With transition-state theory on rev-vdW-DF2//r²SCAN+rVV10, we obtain for the reaction [C4H7O]* + Hf(NMe2)4 → NMe2* + [C4H7O]Hf(NMe2)3* (Hf(NMe2)4 = tetrakis(dimethylamido)hafnium) at a full inhibitor layer of butanal (bound by butanal → C4H7O* + ½ H2; 5.4 per nm²), less one molecule per cell, on bare platinum(111) (supercell area 1.67 nm², p_gas = 10 Pa) (remark: not checked against measurements; from a constrained structure, not a true saddle; the reference layer relaxed to a lower form; with estimated vibrations) a log10 of the rate constant from the adsorbed state in s⁻¹ at 250 °C of -5.8.
With transition-state theory on ωB97M-V//r²SCAN+rVV10, we obtain for the reaction O-[C6H15Si]* + Ru(EtCp)2 → O-Ru(EtCp)* + [C6H15Si]EtCp (Ru(EtCp)2 = bis(ethylcyclopentadienyl)ruthenium) at a full inhibitor layer of (tert-butyl)(dimethylamino)dimethylsilane (bound by SiMe2(tBu)(NMe2) + H* → SiC6H15* + C2H7N; 2.1 per nm²) on amorphous SiO2 with 4.1 OH per nm² (1.45 nm² cell, gas at 10 Pa) (remark: not checked against measurements; from a constrained structure, not a true saddle; one patch of a glass that a learned potential made; the slab has a lower form; with estimated vibrations) a log10 of the rate constant from the adsorbed state in s⁻¹ at 250 °C of -50.2.
With transition-state theory on rev-vdW-DF2//r²SCAN+rVV10, we obtain for the reaction MoO2Cl2 → MoOCl2* + O* on bare NiSi(010), in the setting Pnma, whose b is the shortest axis (1.13 nm² cell, gas at 10 Pa) (remark: this method missed its lab check on sticking probabilities; a structure isn't fully relaxed; includes a rearrangement of the surface; other bonds change too; the adsorbed molecule has a nearly broken bond; the slab has a lower form) a log10 of the rate constant from the adsorbed state in s⁻¹ at 250 °C of -1.6.
With transition-state theory on rev-vdW-DF2//r²SCAN+rVV10, we obtain for the reaction MoF6 → MoF4* + F* + F* at a full inhibitor layer of 3-hexyne (bound by hexyne → C6H9* + ½ H2; 3.3 per nm²) on bare molybdenum(110) (supercell area 1.54 nm², p_gas = 10 Pa) (remark: not checked against measurements; from a constrained structure, not a true saddle; the adsorbed precursor is ionized, so this holds only at about one per cell; the inhibitors move aside, over an unknown barrier; the top is only an upper limit; the top may be a constrained point on the way into the layer; with estimated vibrations) a log10 of the rate constant from the adsorbed state in s⁻¹ at 400 °C of 1.3.
With transition-state theory on ωB97M-V//r²SCAN+rVV10, we obtain for the reaction [C6H6N]* + InMe3 → Me* + [C6H6N]InMe2 (InMe3 = trimethylindium) at a full inhibitor layer of aniline (bound by aniline + OH* → C6H6N* + H2O; 4.2 per nm²) on non-crystalline HfO2 with 6.7 surface OH groups per square nanometer (supercell area 1.19 nm², p_gas = 10 Pa) (remark: not checked against measurements; one patch of a glass that a learned potential made; with estimated vibrations) a log10 of the rate constant from the adsorbed state in s⁻¹ at 250 °C of -7.4.
With transition-state theory on rev-vdW-DF2//r²SCAN+rVV10, we obtain for the reaction [C4H8S]H* + RuO4 → [C4H8S]ORuO2(OH)* at a full inhibitor layer of butanethiol (bound by BuSH → C4H9S* + ½ H2; 6.1 per nm²) on bare copper(111) (supercell area 1.48 nm², p_gas = 10 Pa) (remark: not checked against measurements; an unconfirmed saddle; the adsorbed precursor is ionized, so this holds only at about one per cell; with estimated vibrations) a log10 of the rate constant from the adsorbed state in s⁻¹ at 250 °C of 0.3.
Calculations on the reaction Hf(NMe2)4 → Hf(NMe2)3* + NMe2* (Hf(NMe2)4 = tetrakis(dimethylamido)hafnium) at a full inhibitor layer of butanethiol (bound by BuSH → C4H9S* + ½ H2; 5.3 per nm²) on W(110) with a (2×1) array of threefold-coordinated O adatoms at a coverage of 0.5 ML (supercell area 1.70 nm², p_gas = 10 Pa) with transition-state theory on optB88-vdW//r²SCAN+rVV10 (remark: not checked against measurements; from a constrained structure, not a true saddle; with estimated vibrations) yield a log10 of the rate constant from the adsorbed state in s⁻¹ at 250 °C of -52.5.
Calculations on the reaction [C4H9Si]H* + Hf(NMe2)4 → [C4H9Si]Hf(NMe2)3* + HNMe2 (Hf(NMe2)4 = tetrakis(dimethylamido)hafnium) at a full inhibitor layer of butylsilane (bound by SiH3(nBu) → SiC4H10* + H2; 6.3 per nm²) on bare ruthenium(0001) (supercell area 1.57 nm², p_gas = 10 Pa) with transition-state theory on optB88-vdW//r²SCAN+rVV10 (remark: not checked against measurements; from a constrained structure, not a true saddle; the reference layer relaxed to a lower form; with estimated vibrations) yield a log10 of the rate constant from the adsorbed state in s⁻¹ at 250 °C of -100.6.
With transition-state theory on ωB97M-V//r²SCAN+rVV10, we obtain for the reaction Hf(MeCp)2Me(OMe) → Hf(MeCp)2(OMe)* + Me* (Hf(MeCp)2Me(OMe) = methoxo(methyl)bis(methylcyclopentadienyl)hafnium) on a-Al2O3 with 7.2 F/nm² (supercell area 2.22 nm², p_gas = 10 Pa) (remark: r2SCAN+rVV10 missed its lab check on sticking probabilities; a lower path may exist; a structure isn't fully relaxed; one patch of a glass that a learned potential made; the slab has a lower form; with estimated vibrations) a log10 of the rate constant from the adsorbed state in s⁻¹ at 250 °C of -4.6.
With transition-state theory on rev-vdW-DF2//r²SCAN+rVV10, we obtain for the reaction Mo(cht)(CO)3 → Mo(cht)(CO)2* + CO* (Mo(cht)(CO)3 = tricarbonyl(cycloheptatriene)molybdenum) at a full inhibitor layer of aniline (bound by aniline → C6H6N* + ½ H2; 4.5 per nm²) on clean TiN(100) surface (supercell area 1.78 nm², p_gas = 10 Pa) (remark: not checked against measurements; from a constrained structure, not a true saddle; the inhibitors move aside, over an unknown barrier; with estimated vibrations) a log10 of the rate constant from the adsorbed state in s⁻¹ at 250 °C of -37.2.
Calculations on the reaction Hf(NMe2)4 → C8H23HfN4* + H* (by C-H scission; Hf(NMe2)4 = tetrakis(dimethylamido)hafnium) at a full inhibitor layer of butanethiol (bound by BuSH → C4H9S* + ½ H2; 7.0 per nm²), less one molecule per cell, on bare rhodium(111) (supercell area 0.99 nm², p_gas = 10 Pa) with transition-state theory on optB88-vdW//r²SCAN+rVV10 (remark: not checked against measurements; a surface atom is drawn up, over an unknown barrier; from a constrained structure, not a true saddle; its electronic state is in doubt; r2SCAN+rVV10's magnetism here may be an artefact; the reference layer relaxed to a lower form; with estimated vibrations) yield a log10 of the rate constant from the adsorbed state in s⁻¹ at 250 °C of -30.4.
Calculations on the reaction N-H* + Mo(PhEt)2 → N-Mo(PhEt)(PhEt·H)* (Mo(PhEt)2 = bis(ethylbenzene)molybdenum) on a-Si2N2O with mixed termination (1.7 NH2 + 3.4 OH + 3.4 NH per nm²) (supercell area 1.18 nm², p_gas = 10 Pa) with transition-state theory on optB88-vdW//r²SCAN+rVV10 (remark: r2SCAN+rVV10 missed its lab check on sticking probabilities; a lower path may exist; crowded by its periodic images; its edge-sharing tetrahedra may be unusually reactive; one patch of a glass that a learned potential made; the slab has a lower form; with estimated vibrations) yield a log10 of the rate constant from the adsorbed state in s⁻¹ at 250 °C of -7.5.
With transition-state theory on rev-vdW-DF2//r²SCAN+rVV10, we obtain for the reaction N-[C3H7Cl2Si]* + MoO2Cl2 → N-MoOCl2(O[C3H7Cl2Si])* at a full inhibitor layer of trichloro(propyl)silane (bound by Si(nPr)Cl3 + H* → SiC3H7Cl2* + HCl; 2.6 per nm²) on NH2/NH-terminated amorphous Si3N4 (4.3 NH2/nm², 4.3 NH/nm²) (supercell area 1.16 nm², p_gas = 10 Pa) (remark: not checked against measurements; its edge-sharing tetrahedra may be unusually reactive; one patch of a glass that a learned potential made; the slab has a lower form; the top may be a constrained point on the way into the layer; with estimated vibrations) a log10 of the rate constant from the adsorbed state in s⁻¹ at 400 °C of -5.3.
Calculations on the reaction Ru(tmm)(CO)3 → Ru(tmm)(CO)2* + CO (Ru(tmm)(CO)3 = tricarbonyl(trimethylenemethane)ruthenium) at a full inhibitor layer of 3-hexyne (bound by hexyne + H* → C6H11*; 2.8 per nm²) on wurtzite-type CoO(0001) surface with a bridging OH coverage of 5.7 nm⁻² (model of the native oxide of Co) (supercell area 1.40 nm², p_gas = 10 Pa) with transition-state theory on HSE06-D3(BJ)//r²SCAN+rVV10 (remark: not checked against measurements; from a constrained structure, not a true saddle; with estimated vibrations) yield a log10 of the rate constant from the adsorbed state in s⁻¹ at 250 °C of -30.3.
Calculations on the reaction O-[C3H9Si]* + Ru(EtCp)2 → O-Ru(EtCp)* + [C3H9Si]EtCp (Ru(EtCp)2 = bis(ethylcyclopentadienyl)ruthenium) at a full inhibitor layer of (dimethylamino)trimethylsilane (bound by SiMe3(NMe2) + H* → SiC3H9* + C2H7N; 2.3 per nm²) on hydroxylated rutile SnO2(110), with 4.7 terminal OH and 4.7 bridging OH per nm² (supercell area 1.29 nm², p_gas = 10 Pa) with transition-state theory on rev-vdW-DF2//r²SCAN+rVV10 (remark: not checked against measurements; from a constrained structure, not a true saddle; sensitive to the slab's thickness; with estimated vibrations) yield a log10 of the rate constant from the adsorbed state in s⁻¹ at 250 °C of -39.9.
With transition-state theory on rev-vdW-DF2//r²SCAN+rVV10, we obtain for the reaction O-H* + Mo(PhEt)2 → O-Mo(PhEt)(PhEt·H)* (Mo(PhEt)2 = bis(ethylbenzene)molybdenum) on OH-terminated a-WO3 (4.1 OH/nm²) as a model for tungsten native oxide (supercell area 1.46 nm², p_gas = 10 Pa) (remark: this method missed its lab check on sticking probabilities; a lower path may exist; a spin crossing wasn't calculated; an electron probably moves on adsorption; one patch of a glass that a learned potential made; the adsorbed molecule is an ion; the path was followed in a higher electronic state; with estimated vibrations) a log10 of the rate constant from the adsorbed state in s⁻¹ at 250 °C of 0.3.